Ge, doped with 10^20.22 cm⁻³ Al, grown at 900 °C by our DFT code (r2SCAN) => log₁₀ of the free-hole density n_h in cm⁻³ 20.22, supersaturation Δμ -0.488 eV
Cs2CaF4 [I4/mmm] by r2SCAN => net magnetization 0.00 μ_B/atom
LiMgNaS2 [P3m1] by r2SCAN+U ΔSCF (by force constants at a structure that a learned potential relaxed and DFT didn't) => luminescence bandwidth of divalent europium at 300 K 188 meV
Al3Ba [P-1], without spin polarization by r2SCAN => calculated density 3.54 g/cm^3, crystal binding energy relative to isolated atoms 3.46 eV/atom, DOS(E_F) 0.175 per eV per atom
cubic Br3CsSr [Pm-3m] by r2SCAN => E_form -2.27 eV/atom
Cr3+-doped Cs2KScF6 compressed to 8 GPa by VASP and PySCF (embedded CASSCF) => ⁴A_2 → ²E transition energy 2.443 eV, Stokes shift of the quartet T_2 excited state 0.297 eV, hν_em 1.613 eV
B5Os4 [P63/mmc], compare: mixture by RPBE against the same mixture => ΔE_RPBE vs. competing-phase mixture -6 meV atom⁻¹
CuRhS4Sn(101) surface [Imma] by r2SCAN => work function 5.22 eV
carbon-doped GaAs grown at 1000 °C and anion share 0.25 with a dopant concentration of 10^18 cm⁻³ by VASP (PBEsol with hybrid band edges) => log₁₀ of the free-hole density n_h in cm⁻³ 17.96, acceptor level measured from the valence-band edge 0.0205 eV, log10 of the solubility limit in cm⁻³ 15.70, supersaturation Δμ 0.716 eV
As2CuLa [C2/m] by r2SCAN => computed energy band gap 0.00 eV
OsScSi(11-21) surface [P-62m] by RPBE => DFT (RPBE) adsorption energy for N* -0.93 eV
SiC: 4H-SiC with 3 H added and 1 Si removed, in charge state +1, structure 4d635a by r2SCAN => E_rel (start = 0) -2.67 eV
BiNbTa2 [P4/nmm] by r2SCAN+rVV10 => net magnetization 0.00 μ_B/atom
Ga2I3 [P21/c] by HSE06 => computed energy band gap 3.01 eV
Cl3Na7O2 [Immm] by HSE06 => computed energy band gap 3.43 eV
Pd3Cu/Ir(111) (ε = +2%) by our DFT code (PBE) => d-band centre (ε_d) -2.17 eV, min. ΔE_ex with the 2nd layer 0.52 eV, OH scaling-relation residual -0.24 eV, oxygen reduction overpotential 1.26 V, HER overpotential 0.28 V
GePt2 [I4/mmm] by r2SCAN => calculated density 15.42 g/cm^3, formation energy ΔE_cp relative to the most competing phases -33 meV atom⁻¹, crystal binding energy relative to isolated atoms 5.51 eV/atom, DOS(E_F) 0.25 per eV per atom
Rh2AlSi [P4/mmm] by r2SCAN => average volume per atom 13.1 Å^3/atom
AcNiGaGe2 [I4mm] by r2SCAN => average volume per atom 19.7 Å^3/atom
HgF2 [P-3m1] by r2SCAN+rVV10 => net magnetization 0.00 μ_B/atom
silicon–germanium containing 45% germanium and 10^19.87 boron atoms/cm³, annealed at 625 °C following growth at 900 °C in a hydrogen ambient of 10^0 bar by HSE (25% exact exchange in Si, 33% in Ge) defect energies in mass action (remark: an upper limit) => log10(compensating charge concentration [cm^-3]) 12
PPtRa [P213] by r2SCAN => average volume per atom 24.8 Å^3/atom
Br6Na3Y [Fddd] by r2SCAN+rVV10 => E_form -1.93 eV/atom
LiPt2Sn(111) surface [Fm-3m] by PBE => surface energy per unit area 0.81 J m-2